compound & symmetry & system & functional & remark & result \\
\hline
alpha-quartz SiO2 & P3221 & Re on Si's site & HSE06 hybrid DFT & a charge may not be stable; a further charge may be stable & lowest stable net charge -3 e \\
Si-I & - & complex of substitutional boron and a manganese interstitial defect, charge 0, spin 2, about Cs symmetry, nucleus: B with 4 Si at 2.08 to 2.15 Å and 1 Mn at 2.25 Å, part of the defect, 2.25 Å from the atom with the most spin & DD-PBE0 on HSE06 geometries & - & ¹¹B isotropic HFCC -5.17 MHz; b(¹¹B) (A∥ = a + 2b) 0.77 MHz; ¹¹B nuclear quadrupole coupling eQV_zz/h -0.53 MHz; local spin population from Voronoi analysis 0.063 electrons \\
the reaction CO* → C* + O* on Si-terminated C54-TiSi2(111) & - & - & r²SCAN+rVV10//rev-vdW-DF2 & the same calculation in rev-vdW-DF2 missed its lab check; the surface itself rearranges; a much lower path may exist; only an estimate, as no saddle converged & activation barrier relative to the adsorbed reactant 1.03 eV; transition-state energy relative to the gas-phase reactant -0.34 eV \\
gaseous SiH2(PMe3) & - & name: dihydrido(trimethylphosphine)silicon & B2GP-PLYP-D3(BJ)//ωB97X-D3(BJ) & not checked against measurements & vertical ionisation energy (VIE) 7.24 eV; IP_ad 6.50 eV \\
pristine monoclinic HfO$_{2}$(-111) & - & surface Hf atom (bonded to 6 O, and to Cl of the adsorbate; 0.9 Å below the adsorbate-free surface's top heavy atom) beside the adsorbed product of the step SiMe3Cl → SiMe3* + Cl*, 0.76 nm⁻² coverage & PBEsol ΔSCF on r²SCAN+rVV10 geometries & its lab check passed, but had no case like this; the product may have lower forms; less sure for a transition metal in a compound & Hf 4f7/2 chemical shift referenced to the substrate's own Hf 4f7/2 line 0.15 eV \\
In-Ga-Zn oxide (amorphous, 1:3:6 metal atomic ratio) & - & H atom (neighbours Ga at 1.59 Å (which has 3 O), Zn at 1.72 Å (4 O); nearest O at 2.29 and 2.48 Å) at an O vacancy holding one H (charge 0; as H on metal; the missing O was bonded to 1 Ga and 3 Zn; nearest metals Zn at 1.6 Å, Zn at 1.7 Å, Zn at 1.8 Å, Zn at 3.5 Å and Zn at 3.5 Å) & r2SCAN meta-GGA & a learned potential made the glass; this form is never the stable one in HSE06 & local s spin magnetization inside the PAW sphere 0.004 electrons \\
amorphous In-Zn oxide (In:Zn = 1:1) & - & O atom (of a hydroxyl; neighbours In at 2.15 Å (which has 6 O), In at 2.18 Å (6 O), In at 2.54 Å (6 O); H at 0.993 Å; 0.99 Å from the defect) at interstitial H (charge +1; as a hydroxyl; nearest metals In at 2.6 Å, Zn at 2.6 Å, In at 2.7 Å, In at 2.9 Å and In at 3.0 Å) & HSE06 on r²SCAN geometries & such values missed their lab check; a learned potential made the glass; includes a lasting rearrangement of the glass & nuclear quadrupole coupling constant C_Q of ¹⁷O -4.75 MHz; EFG asymmetry parameter η 0.69 \\
Al in place of Hf at the 180° domain wall on (100) in polar orthorhombic (Pca21) HfO2 & - & with the tetragonal pattern kept and the polar layers in register, charge -1, defect at (0.5, 0, 0.5) of the non-polar parent's cell, one defect per 51 Å² of wall, wall moving with oxygen staying in its cation tetrahedron & PBEsol on r²SCAN+rVV10 geometries & not checked against measurements; the wall slides freely from some places; the fixed cell favours places midway through a step; depends on the cell's width; uncorrected for its images' field, which can attract the wall & E$_{a}$ for domain-wall motion past the defect (overall, easy direction) 0.747 eV; highest overall energy barrier for domain-wall motion past the defect in the harder direction 0.750 eV \\
tetragonal (P42/nmc) ZrO$_{2}$ doped with 6.25 at.% Ti (cation basis) & - & epitaxial constraint: polar phase (001), biaxial strain +1%, orientation of lowest energy for this phase, 1 SQS, Zr$_{30}$Ti$_{2}$O$_{64}$ & DFT-LDA & not checked against measurements & one third of the trace of the optical dielectric tensor 5.57 \\
reaction Al(CH3CH(CH2)CH3)2(Cp)* → Al(CH3CH(CH2)CH3)2* + (Cp)* on Al-terminated θ-CuAl2(001) & - & - & harmonic transition-state theory on r²SCAN+rVV10//rev-vdW-DF2 & the same calculation in rev-vdW-DF2 missed its lab check on barriers; an earlier saddle may be higher; no saddle was found on the path & log10(k$_{1}$/s⁻¹), forward step, T = 200 °C 12.6; log10(k$_{1}$/s⁻¹), forward step, T = 300 °C 12.7; log10(k$_{1}$/s⁻¹), forward step, T = 400 °C 12.8; log10(k$_{rev}$/s⁻¹) at 300 °C, per site at unit coverages 9.4; log10 of the reactive sticking probability at 300 °C 0.0 \\
a-WO$_{3}$ surface (4.1 OH nm⁻²) representing the native oxide of tungsten & - & MoO2Cl2 adsorbed on a full inhibitor layer of ethanol (bound by EtOH + OH* → C2H5O* + H2O; 3.4 per nm²), 1.46 nm² supercell, gas pressure 10 Pa & transition-state theory on HSE06-D3(BJ)//r²SCAN+rVV10 & not checked against measurements; one patch of a glass that a learned potential made; with estimated vibrations & log10 of the equilibrium site occupancy (fraction of sites) by the intact molecule at 400 °C, neglecting reactions -6.6 \\
gaseous Mg(OEt) & - & name: ethoxomagnesium & ωB97X-D3(BJ) & - & Mg–O interatomic distance 1.776 Å \\
corundum (Al$_{2}$O$_{3}$) & - & iron-on-aluminum substitution, charge 0, spin 5/2, about C3 symmetry, nucleus: Al with 6 O at 1.85 to 1.98 Å, 3.47 Å from the atom with the most spin, mean of 3 alike & PBEsol on HSE06 geometries & - & local spin population from Voronoi analysis 0.005 electrons \\
wurtzite GaN & P63mc & Be on Ga's site next to interstitial H, charge 0, C3v symmetry, local vibrational mode: the highest of 5, mainly a stretch of N-H & PBEsol at r²SCAN's lattice & - & harmonic wavenumber ν̃ 3408 cm^-1 \\
gas-phase reaction GeH3(OEt) → GeH2(OEt) + H & - & - & ωB97M-V//PBE0-D3(BJ) & - & reaction enthalpy for bond cleavage at 298 K 343.4 kJ/mol; ΔG (298 K, 1 bar) 307 kJ/mol; ΔG (500 K, 1 bar) 282 kJ/mol; ΔG (700 K, 1 bar) 255 kJ/mol \\
uncharged aqueous species [Zn(HO$_{2}$)(OH)(H$_{2}$O)$_{3}$] & - & distorted trigonal bipyramidal, singlet, ligand bound by 1 O, protonated at O; ligand, in any protonation state: peroxide & B3LYP-D4/C-PCM with no outer waters & - & highest harmonic vibrational frequency 3836 cm^-1 \\